Calculated properties

When C on B's site next to O on N's site in BN in F-43m (charge +1, spin 1/2, about C3v symmetry, nucleus: B with 4 N at 1.56 Å, 4.84 Å from the atom with the most spin, mean of 3 alike) is calculated with HSE (remark: in a test radical the isotropic part was over 25% off the all-electron value), the smallest-magnitude ¹¹B A-tensor principal component is 0.82 MHz, the principal ¹¹B hyperfine coupling constant with the second-largest absolute value is 0.86 MHz, the ¹¹B hyperfine tensor eigenvalue of largest magnitude is 1.62 MHz and the core spin-polarisation contribution to the ¹¹B Fermi contact term is -0.17 MHz.